DFT results

rutile SnO2 (P42/mnm), Ca on Sn's site, charge -1, spin 1/2, about Cs symmetry, nucleus: Sn with 6 O at 2.05 to 2.07 Å, 4.72 Å from the atom with the most spin, mean of 2 alike | r2SCAN on HSE06 geometries (remark: the isotropic part lacks core polarization) | a_iso(¹¹⁹Sn) 28.3 MHz | anisotropic part (A∥ − a)/2 of the ¹¹⁹Sn hyperfine interaction -0.61 MHz